According to optB86b-vdW on r²SCAN geometries, Pd diffusion by exchange with a vacancy in C1 Mo2 in Pbcn (on Mo's site, paired with a vacancy of Mo, axes a < c < b) (remark: not checked against measurements) has a solute–vacancy binding enthalpy at 0 K (positive when the pair is bound) of 0.43 eV.

At the PBEsol on r²SCAN geometries level, Zn diffusion by exchange with a vacancy in N1 Nb1 in P-6m2 (on N's site, paired with a vacancy of N) (remark: not checked against measurements) shows a solute–vacancy binding enthalpy at 0 K (positive when the pair is bound) of 0.58 eV.

At the optB86b-vdW on r²SCAN geometries level, vanadium diffusion by exchange with a vacancy in Al1 Ru1 in Pm-3m (on Al's site, paired with a vacancy of Al) (remark: not checked against measurements; a lower, disordered structure isn't counted; the vacancy wasn't relaxed in its final electronic state; in the lowest pair an atom of Ru has filled the Al vacancy and left its own site empty) shows a solute–vacancy binding enthalpy at 0 K (positive when the pair is bound) of -0.05 eV.

According to optB86b-vdW on r²SCAN geometries, Y diffusion by exchange with a vacancy in Al1 Ir1 in Pm-3m (on Ir's site, paired with a vacancy of Ir) (remark: not checked against measurements; may not be converged with the cell's size) has a solute–vacancy binding enthalpy at 0 K (positive when the pair is bound) of 0.39 eV.

At the r2SCAN level, Mo migration by the vacancy mechanism in V2AlC in P63/mmc (on Al's site, paired with a vacancy of Al) (remark: not checked against measurements) shows a solute–vacancy binding enthalpy at 0 K (positive when the pair is bound) of -0.02 eV.

According to optB86b-vdW on r²SCAN geometries, Cd diffusion by exchange with a vacancy in Al1 Sc1 in Pm-3m (on Al's site, paired with a vacancy of Al) (remark: not checked against measurements) has a solute–vacancy binding enthalpy at 0 K (positive when the pair is bound) of 0.01 eV.

At the optB86b-vdW on r²SCAN geometries level, Nb diffusion by exchange with a vacancy in Si2 Ta1 in P6_222 (on Ta's site, paired with a vacancy of Ta) (remark: not checked against measurements) shows a solute–vacancy binding enthalpy at 0 K (positive when the pair is bound) of 0.00 eV.

At the PBEsol on r²SCAN geometries level, Ge diffusion by exchange with a vacancy in Hf1 N1 in Fm-3m (on Hf's site, paired with a vacancy of Hf) (remark: not checked against measurements) shows a solute–vacancy binding enthalpy at 0 K (positive when the pair is bound) of 0.08 eV.

According to RPBE on r²SCAN geometries, Ni migration by the vacancy mechanism in HfC in Fm-3m (on Hf's site, paired with a vacancy of Hf) (remark: not checked against measurements) has a solute–vacancy binding enthalpy at 0 K (positive when the pair is bound) of 2.33 eV.

According to optB86b-vdW on r²SCAN geometries, Ir diffusion by exchange with a vacancy in Al3 Ni2 in P-3m1 (on Al's site, paired with a vacancy of Al) (remark: not checked against measurements; the host rearranges differently round the pair and the lone vacancy; in the lowest pair an atom of Ni has filled the Al vacancy and left its own site empty) has a solute–vacancy binding enthalpy at 0 K (positive when the pair is bound) of 0.51 eV.

According to RPBE on r²SCAN geometries, Cu diffusion by exchange with a vacancy in Al1 Os1 in Pm-3m (on Os's site, paired with a vacancy of Os) (remark: not checked against measurements) has a solute–vacancy binding enthalpy at 0 K (positive when the pair is bound) of 0.24 eV.

According to r2SCAN, Zr diffusion by exchange with a vacancy in Al2 Pt1 in Fm-3m (on Al's site, paired with a vacancy of Al) (remark: not checked against measurements) has a solute–vacancy binding enthalpy at 0 K (positive when the pair is bound) of 0.23 eV.

At the r2SCAN level, Ca diffusion by exchange with a vacancy in N1 Nb2 in P-31m (on Nb's site, paired with a vacancy of Nb) (remark: not checked against measurements) shows a solute–vacancy binding enthalpy at 0 K (positive when the pair is bound) of 0.32 eV.

According to RPBE on r²SCAN geometries, Zr diffusion by exchange with a vacancy in Ru1 Ti1 in Pm-3m (on Ti's site, paired with a vacancy of Ti) (remark: not checked against measurements) has a solute–vacancy binding enthalpy at 0 K (positive when the pair is bound) of 0.14 eV.

At the r2SCAN level, Be migration by the vacancy mechanism in VN in P-6m2 (on V's site, paired with a vacancy of V) (remark: not checked against measurements; a structure wasn't relaxed in its final electronic state) shows a solute–vacancy binding enthalpy at 0 K (positive when the pair is bound) of 1.34 eV.

According to optB86b-vdW on r²SCAN geometries, Ta diffusion by exchange with a vacancy in Si2 Zr1 in Cmcm (on Zr's site, paired with a vacancy of Zr, axes c < a < b) (remark: not checked against measurements) has a solute–vacancy binding enthalpy at 0 K (positive when the pair is bound) of 0.27 eV.

At the RPBE on r²SCAN geometries level, Co diffusion by exchange with a vacancy in N1 Ta1 in P-62m (on Ta's site, paired with a vacancy of Ta) (remark: not checked against measurements; may not be converged with the cell's size) shows a solute–vacancy binding enthalpy at 0 K (positive when the pair is bound) of -0.27 eV.

At the PBEsol on r²SCAN geometries level, Pd diffusion by exchange with a vacancy in C1 Mo1 in P-6m2 (on Mo's site, paired with a vacancy of Mo) (remark: not checked against measurements) shows a solute–vacancy binding enthalpy at 0 K (positive when the pair is bound) of 0.71 eV.

At the r2SCAN level, vacancy-assisted diffusion of substitutional Rh on N sites in Al1 N2 Ti1 in I4_1/amd (an ordered alloy) (remark: not checked against measurements) shows a solute–vacancy binding enthalpy at 0 K (positive when the pair is bound) of 1.15 eV.

At the RPBE on r²SCAN geometries level, Ta diffusion by exchange with a vacancy in Mo1 N1 in Pnma (on Mo's site, paired with a vacancy of Mo, axes b < c < a) (remark: not checked against measurements; the perfect host can distort, which makes this less sure) shows a solute–vacancy binding enthalpy at 0 K (positive when the pair is bound) of 0.28 eV.

According to r2SCAN, Mg migration by the vacancy mechanism in AuAl2 in Fm-3m (on Al's site, paired with a vacancy of Al) (remark: not checked against measurements) has a solute–vacancy binding enthalpy at 0 K (positive when the pair is bound) of 0.11 eV.

According to RPBE on r²SCAN geometries, Mg diffusion by exchange with a vacancy in Si3 Ti5 in P6_3/mcm (on Ti's site, paired with a vacancy of Ti) (remark: not checked against measurements; a structure wasn't relaxed in its final electronic state) has a solute–vacancy binding enthalpy at 0 K (positive when the pair is bound) of 0.18 eV.

At the optB86b-vdW on r²SCAN geometries level, La diffusion by exchange with a vacancy in Os in P6_3/mmc (on Os's site, paired with a vacancy of Os) (remark: not checked against measurements; may not be converged with the cell's size) shows a solute–vacancy binding enthalpy at 0 K (positive when the pair is bound) of 2.46 eV.

According to RPBE on r²SCAN geometries, K diffusion by exchange with a vacancy in Si2 W1 in I4/mmm (on Si's site, paired with a vacancy of Si) (remark: not checked against measurements; may not be converged with the cell's size) has a solute–vacancy binding enthalpy at 0 K (positive when the pair is bound) of 1.12 eV.

According to r2SCAN, Na migration by the vacancy mechanism in Ti3SiC2 in P63/mmc (on Si's site, paired with a vacancy of Si) (remark: not checked against measurements) has a solute–vacancy binding enthalpy at 0 K (positive when the pair is bound) of -0.08 eV.

At the RPBE on r²SCAN geometries level, Os diffusion by exchange with a vacancy in C1 W1 in P-6m2 (on W's site, paired with a vacancy of W) (remark: not checked against measurements) shows a solute–vacancy binding enthalpy at 0 K (positive when the pair is bound) of 0.36 eV.